Computed values

Calculations on monoclinic Na3Tl2InO6 (C2/m) with r²SCAN yield a C44 of 39.8 GPa, a C55 of 40.0 GPa, a C66 of 58.4 GPa, a C15 of 7.1 GPa, a C25 of -6.9 GPa and a C35 of -0.1 GPa.

With r²SCAN, we obtain for tetragonal Mg2PdPt9 (P4/mmm) a C11 of 299 GPa, a C12 of 184 GPa, a C13 of 180 GPa, a C33 of 306 GPa, a C44 of 101 GPa and a C66 of 111 GPa.

With r²SCAN, we obtain for monoclinic Bi2MgRuO6 (P2_1/c) a C46 of -0.1 GPa.

With r²SCAN, we obtain for xenotime holmium orthophosphate a C11 of 299 GPa, a C12 of 32.7 GPa, a C13 of 104 GPa, a C33 of 393 GPa, a C44 of 81.4 GPa and a C66 of 19.9 GPa.

With r²SCAN, we obtain for tetragonal ScHfRu2 (P4/mmm) a C11 of 347 GPa, a C12 of 102 GPa, a C13 of 97.2 GPa, a C33 of 334 GPa, a C44 of 69.2 GPa and a C66 of 72.4 GPa.

Calculations on tetragonal La2Pd2Zn (P4/mbm) with r²SCAN (remark: elastically unstable) yield a C11 of 66.2 GPa, a C12 of 73.5 GPa, a C13 of 63.7 GPa, a C33 of 114 GPa, a C44 of 28.9 GPa and a C66 of 28.5 GPa.

Calculations on monoclinic ZrTaS4 (C2/m) with r²SCAN+rVV10 yield a C46 of -17.9 GPa.

Calculations on monoclinic LuY15O24 (C2) with r²SCAN yield a C44 of 76.0 GPa, a C55 of 55.8 GPa, a C66 of 74.3 GPa, a C15 of 0.1 GPa, a C25 of 0.0 GPa and a C35 of -0.1 GPa.